{"compound": "Sn4Cu8Ca3", "space_group": "P6_3mc, #186", "method": "DFT (r2SCAN)", "D_calc [g/cm³]": 6.67, "energy above the lowest-energy combination of other phases [meV per atom]": 5, "atomization energy per atom [eV per atom]": 3.67, "D(EF) [per eV per atom]": 0.37}
{"compound": "Pt17YO36", "space_group": "P-3m1, #164", "method": "optB86b-vdW", "magnetic moment [μB/atom]": 0.00}
{"compound": "Sn3Zn2CuMg3", "space_group": "P3m1, #156", "method": "DFT (r2SCAN)", "mean atomic volume [Å3/atom]": 20.9}
{"compound": "(112) Pd2SrSi2 surface", "space_group": "I4/mmm, #139", "method": "DFT (r2SCAN)", "surface formation energy [J m-2]": 0.99}
{"compound": "MnPr2N3", "space_group": "Immm, #71", "method": "r2SCAN+rVV10", "surface energy γ of the lowest-energy face in its most stable termination [J m-2]": 1.22, "work function ϕ of the energetically favoured termination of the easiest-to-form crystal face [eV]": 3.06}
{"compound": "FeCa16Si7O32", "space_group": "P1, #1", "method": "r2SCAN0", "formation energy from the elements [eV per atom]": -3.24}
{"compound": "Ga7InAs8", "space_group": "F-43m, #216", "method": "hybrid DFT (HSE06)", "valence-band Nv*K* at the HSE06 level": 2.0, "smallest principal hole effective mass (HSE06) [m_e]": 0.41, "largest eigenvalue of the HSE06 hole effective mass tensor [m_e]": 0.41, "smallest HSE06 direct gap between the top two valence bands near the band edge [eV]": 0.00, "assured hole Fermi surface complexity factor (HSE06)": 2.0, "assured valence-band density of states effective mass at the HSE06 level [m_e]": 0.64}
{"compound": "Co3Zn2O8", "space_group": "P6_3mc, #186", "method": "r2SCAN+U", "shear modulus μ [GPa]": 69, "tensile modulus [GPa]": 184}
{"compound": "Pd24RhCo7", "space_group": "Pm-3m, #221", "method": "DFT (r2SCAN)", "mean atomic volume [Å3/atom]": 14.3}
{"compound": "Rb4AuI3", "space_group": "Cmmm", "system": "neutral I vacancy", "method": "r2SCANh", "change in total cell magnetization due to one vacancy [Bohr magnetons]": 1}
{"compound": "Cu2Zn", "space_group": "P-3m1", "system": "(01-12) surface", "method": "r2SCAN+rVV10", "vacuum work function [eV]": 4.61}
{"compound": "BaAu2SnS4", "space_group": "C2221", "method": "DFT (r2SCAN)", "K0 [GPa]": 33}